Crystal	Symmetry	Case	Method	Remark	Result
Al2CO	I-42d	+1% uniaxial strain along [100]	PET-OMAD-S (machine-learned potential)	-	orientation-averaged phonon thermal conductivity at 300 K 40.09 W m⁻¹ K⁻¹; phonon thermal conductivity κph in the plane normal to c at 300 K 38.76 W m⁻¹ K⁻¹; c-axis lattice thermal conductivity at 300 K 42.73 W m⁻¹ K⁻¹; κl,avg (300 K, no isotope scattering) 40.15 W m⁻¹ K⁻¹
HfRuI2Br4	C2/m	-	rVV10	-	cell volume per atom 31.3 Å³/atom
Sc4Ag4AlIn3	Imm2, orthorhombic	-	HSE06	-	cell volume per atom 20.6 Å³/atom
Ag4RhCu	I422, tetragonal	-	PBEsol	-	average DOS within approximately ±0.2 eV of the Fermi level 0.482 states/eV per atom
Nb2VRh	P4/mmm	+4.5% biaxial strain in the (001) plane, other dimensions held	PET-OMAD-S (machine-learned potential)	-	E_strain 76.85 meV atom⁻¹; average of the two in-plane principal stresses (tension taken as positive) 16.30 GPa
Li2TlAsBr6	R-3, rhombohedral	-	PBEsol	-	electron band mass 0.58 m₀
MoWIrCu	F222, orthorhombic	-	PBEsol	-	average DOS within approximately ±0.4 eV of the Fermi level 0.935 states/eV per atom; maximum zone-centre vibrational frequency of the computational cell 230.4 cm^-1; W2IrCu–Mo2IrCu mixing energy (I4/mmm endmembers as reference) -5.153 meV atom⁻¹
Pb2SiGe3	Cm	at 2 GPa	HSE06	-	cell volume per atom 26.7 Å³/atom
BaAgI3	C2/m	-	PET-OMat-S (machine-learned potential)	-	formation energy from the elements -1.28 eV atom⁻¹
SrZnInSi2	Imm2	-	optB86b-vdW	doubtful: it includes the strain energy of another functional's geometry	formation energy from the elements -0.18 eV atom⁻¹
MgPdTe	F-43m, cubic	-	LDA	-	formation energy from the elements -0.72 eV atom⁻¹
Ca2SbBr	P4/mmm	-	SOGGA	without LO-TO splitting	top zone-centre optical mode 207 cm^-1